DFT results

* coesite (SiO2) (C2/c), +1.5% biaxial strain in the (001) plane: non-SCC DFTB (tight binding) E_strain 2.914 meV/atom, mean in-plane stress σ∥ (positive = tensile) 2.889 GPa
* Ti4Ru5Ni (P4/mmm), -1.5% biaxial strain in the (110) plane, other dimensions held: PET-OMat-S (machine-learned potential) E_strain 9.987 meV/atom, mean in-plane stress σ∥ (positive = tensile) -7.810 GPa
* Pb₄SnS₃Te₂ (I4mm), ε = +2% along [110], all other strain components zero: LDA E_strain 4.361 meV/atom, axial stress under uniaxial loading (tensile positive) 2.459 GPa
* α-cesium chloride (Pm3̄m), +1% isotropic strain within the (111) plane: PBEsol E_strain 0.664 meV/atom, mean in-plane stress σ∥ (positive = tensile) 0.316 GPa
* HfZrO4 (I-4m2), +1.5% shear strain between [110] and [001]: PET-OMat-S (machine-learned potential) E_strain 0.313 meV/atom, τ_shear 0.437 GPa
* W₃MoS₄Se₄ (Cm), -1.6% isotropic strain within the (100) plane: GFN1-xTB (tight binding) E_strain 6.197 meV/atom, mean in-plane stress σ∥ (positive = tensile) -3.527 GPa
* GeSi₃O₈ (C2), +4.5% equibiaxial strain in (001), other strain components zero: PBE E_strain 9.279 meV/atom, mean in-plane stress σ∥ (positive = tensile) 2.185 GPa
* ZrGeO₄ (zirconium germanate) (I4̄m2), +1.5% isotropic strain within the (110) plane: rigid-ion Morse (force field) (remark: doubtful: it relaxed to a cell whose proportions differ from the given one's by over 8%) E_strain 4.814 meV/atom, mean in-plane stress σ∥ (positive = tensile) 4.143 GPa
* ruthenium cobalt nickel silicide Ru₂CoNiSi₈ (Cm), under uniaxial strain of -2% in the [001] direction: PET-OMat-S (machine-learned potential) E_strain 2.601 meV/atom, axial stress under uniaxial loading (tensile positive) -2.999 GPa
* PbSiC₂ (P3m1), -0.5% isotropic strain within the (101̄0) plane: PBE E_strain 0.731 meV/atom, mean in-plane stress σ∥ (positive = tensile) -1.660 GPa
* Fe₂Co₃Ni₃ intermetallic (P4̄m2), +0.5% isotropic strain within the (001) plane: MEAM (force field) E_strain 0.454 meV/atom, mean in-plane stress σ∥ (positive = tensile) 1.275 GPa
* Mg₂SnSiO₆ (R3), under uniaxial strain of -1.5% in the [0001] direction: MACE-MPA-0 (machine-learned potential) E_strain 1.761 meV/atom, axial stress under uniaxial loading (tensile positive) -3.690 GPa
* InGaNAs (R3m), +2% equibiaxial strain in (112̄0), other strain components zero: LDA (remark: doubtful) E_strain 8.504 meV/atom
* RuPt intermetallic (R3̄m), +1% isotropic strain within the (0001) plane: PET-MAD-S 1.6 (machine-learned potential) E_strain 4.932 meV/atom, mean in-plane stress σ∥ (positive = tensile) 5.455 GPa
* MgZnGe₂O₆ (R3), +4.5% equibiaxial strain in (0001), other strain components zero: SevenNet-0 (machine-learned potential) E_strain 53.40 meV/atom, mean in-plane stress σ∥ (positive = tensile) 16.79 GPa
* PtBi₂ (platinum dibismuthide) (P31m), +2.4% isotropic strain within the (0001) plane: PBE (remark: doubtful) E_strain 8.756 meV/atom
* Ni (nickel), -1% isotropic strain within the (111) plane: MACE-MPA-0 (machine-learned potential) E_strain 3.144 meV/atom, mean in-plane stress σ∥ (positive = tensile) -4.722 GPa
* RbKAs2F12 (P-1), -0.8% biaxial strain in the (001) plane: PBEsol E_strain 0.110 meV/atom, mean in-plane stress σ∥ (positive = tensile) -0.196 GPa
* GeSSe, sheet, +2.4% uniaxial strain in its plane, at right angles to a shortest lattice vector: PBE E_strain 3.696 meV/atom, σ2D (uniaxial, tensile positive) 1.321 N/m
* ScInN2 (P4/mmm), +2.25% shear strain between [100] and [001]: PBEsol E_strain 2.422 meV/atom, τ_shear 2.909 GPa
* GeBi4Te7 (P-3m1), -1% uniaxial strain along [0001]: rev-vdW-DF2 E_strain 0.407 meV/atom, axial stress under uniaxial loading (tensile positive) -0.295 GPa
* 1T-SnSSe, under uniaxial strain of +2.4% in the [112̄0] direction: PBEsol+D3 E_strain 4.013 meV/atom, axial stress under uniaxial loading (tensile positive) 2.241 GPa
* gallium aluminum arsenide Ga₃AlAs₄ (Pm), [001]–[100] shear strain: +1.5%: PET-OMat-S+D3(BJ) (machine-learned potential) E_strain 0.540 meV/atom, τ_shear 0.496 GPa
* TaNbRu₂ intermetallic (P4mm), +4.5% isotropic strain within the (110) plane: PET-OMat-S (machine-learned potential) E_strain 46.78 meV/atom, mean in-plane stress σ∥ (positive = tensile) 9.012 GPa
* tungsten molybdenum telluride WMo₃Te₈ (Pmm2), -1.6% isotropic strain within the (010) plane: rev-vdW-DF2 (remark: doubtful) E_strain 6.524 meV/atom
* Fe₃Co₂ intermetallic (I4/mmm), +2.25% isotropic strain within the (001) plane: MEAM (force field) E_strain 6.841 meV/atom, mean in-plane stress σ∥ (positive = tensile) 4.234 GPa
* A-lanthanum oxide, +3% equibiaxial strain in (0001), other strain components zero: PBEsol E_strain 27.60 meV/atom, mean in-plane stress σ∥ (positive = tensile) 8.848 GPa
* GaAl3N4 (P3m1), +1.6% uniaxial strain along [0001], other dimensions held: PBEsol E_strain 2.789 meV/atom, axial stress under uniaxial loading (tensile positive) 5.788 GPa
* Li2Sn2C3 (R3m), +0.8% biaxial strain in the (0001) plane: PET-OMAD-S (machine-learned potential) E_strain 1.157 meV/atom, mean in-plane stress σ∥ (positive = tensile) 1.647 GPa
* CdZnSSe (P3m1), +1.2% uniaxial strain along [0001]: Stillinger-Weber (force field) E_strain 1.095 meV/atom, axial stress under uniaxial loading (tensile positive) 1.257 GPa
* aluminum indium oxide AlInO₃ (R3̄c), +2% isotropic strain within the (0001) plane: PBE E_strain 11.14 meV/atom, mean in-plane stress σ∥ (positive = tensile) 8.737 GPa
* phenacite-type germanium nitride, -1.5% equibiaxial strain in (0001), other strain components zero: PBE E_strain 8.814 meV/atom, mean in-plane stress σ∥ (positive = tensile) -6.897 GPa